Computed values

gahnite (Al₂ZnO₄), biaxially strained by -0.8% in the (001) plane / rigid-ion Morse (force field) / strain energy: 0.878 meV per atom / average in-plane normal stress (+ tensile, − compressive): -1.910 GPa
PdCo (space group R3̄m, rhombohedral) / GGA-PBE / V/N: 13.4 Å³/atom
NbW₂ (space group Fmmm, orthorhombic) / GGA-PBE / V/N: 16.7 Å³/atom
NbTaCSi (space group R3m) / GGA-PBE / mean density of states in a window of roughly ±0.2 eV centred on E_F: 0.680 states/eV per atom / average v_F: 4.919 10⁵ m/s
AlSc₂Y₃N₆ (space group Cm, monoclinic), +1.6% biaxial strain parallel to (100), zero out-of-plane strain / GGA-PBEsol (remark: doubtful: the gap is so narrow that the bands may be inverted) / electron effective mass m*: 0.20 m0
CoPtOSe (space group R3m, rhombohedral), biaxially strained by -0.8% in the (0001) plane / PET-OMat-S (machine-learned potential) / strain energy: 1.022 meV per atom / average in-plane normal stress (+ tensile, − compressive): -1.378 GPa
PbAu₂CO (space group Amm2, orthorhombic) / MACE-MPA-0 (machine-learned potential) (remark: doubtful: it relaxed to a cell whose proportions differ from the given one's by over 8%) / formation energy from the elements: 0.35 eV atom⁻¹
ZnLaPO (space group P4/nmm, tetragonal), biaxially strained by +0.5% in the (100) plane / r2SCAN meta-GGA / electron effective mass m*: 0.26 m0